First-principles data

Q: What does r²SCAN+D4 give for 2H-WTe2 (space group P6_3/mmc)?
A: The heat of formation is -0.1 eV/atom.
In the lab, WTe2 (Pmn21) shows a formation enthalpy of -38 kJ/mol, or -0.131 eV/atom (single crystal, 298.15 K, fluorine combustion calorimetry).

Task: estimate the r2SCAN result for LaPd5 intermetallic (space group Cmmm).
Answer: heat of formation -0.5 eV/atom

Q: What does r2SCAN give for Te5O4F22 (space group I4_1/a)?
A: The heat of formation is -2.0 eV/atom.

Task: estimate the r²SCAN+rVV10 result for HfBeBi (space group Cmcm).
Answer: heat of formation -0.3 eV/atom

Task: estimate the r2SCAN result for the hafnium zinc oxide Hf4Zn2O (space group C2/m).
Answer: heat of formation -1.0 eV/atom

Task: estimate the r2SCAN result for Sr4Pd5PtP6 (space group Immm).
Answer: heat of formation -1.0 eV/atom

Task: estimate the r2SCAN result for Zr3FeCo8 (space group P-4m2).
Answer: heat of formation -0.2 eV/atom

Task: estimate the HSE06 result for Zn2PBr (space group I-42d).
Answer: heat of formation -0.6 eV/atom

Q: What does r2SCAN give for CuAl3P2Se2 (space group P-4m2)?
A: The heat of formation is -0.7 eV/atom.

Q: What does r2SCAN give for Cu2Al2TeS3 (space group C2)?
A: The heat of formation is -0.8 eV/atom.

Task: estimate the r2SCAN result for Fe5Ga3Ge2 (space group P4/mmm).
Answer: heat of formation 0.1 eV/atom

Q: What does r2SCAN give for the titanium tin oxide Ti5Sn3O (space group P6_3/mcm)?
A: The heat of formation is -0.9 eV/atom.